First-principles data

## PtAu2Ni4 [#65]
GGA-PBEsol results
total magnetic moment per atom: 0.4 μ_B/atom

## C12H11Cl3CoN6 [P-1], at 1 GPa
r2SCAN+rVV10 results
total magnetic moment per atom: 0.1 μ_B/atom

## RuGaH6 [#148]
DFT-LDA results
total magnetic moment per atom: 0.1 μ_B/atom

## GaVSe4 [#18]
r²SCAN results
total magnetic moment per atom: 0.3 μ_B/atom

## MnCo2Bi3S6 [#12]
r²SCAN results
total magnetic moment per atom: 0.3 μ_B/atom

## Fe2Pd2Ni3 [C2/m]
vdW-DF results
total magnetic moment per atom: 1.2 μ_B/atom

## C12H14MnN4O14 [#2], at 1 GPa
HSE results
total magnetic moment per atom: 0.1 μ_B/atom

## TaTi2 [#227], in the unit cell of TaV2
r²SCAN results
total magnetic moment per atom: 0.6 μ_B/atom

## CoNi5O8 [#216], ε_biax = -1% in the (111) plane
GGA-PBEsol results
remark: doubtful
total magnetic moment per atom: 0.1 μ_B/atom

## MoMnRuZn [F-43m]
GGA-PBEsol results
total magnetic moment per atom: 0.2 μ_B/atom

## Na3NpO4 [#69]
GGA-PBEsol results
total magnetic moment per atom: 0.2 μ_B/atom

## Rb4IrS4 [#12], in the unit cell of Cs4IrS4
r²SCAN results
total magnetic moment per atom: 0.3 μ_B/atom